Calculated properties

At the r2SCAN+rVV10 level, C2H12F6N2O6P2U2 in P-1 shows a Bader partial charge averaged over F sites of -0.76 e.